First-principles data

formula  space group  functional  energy of mixing from GeSiO4 and SnSiO4 in the C2 structure [meV/atom]  highest zone-centre vibration of the computed cell [cm⁻¹]
ordered Sn0.25Ge0.25Si0.5O2  P1  PBE  -5.638  1054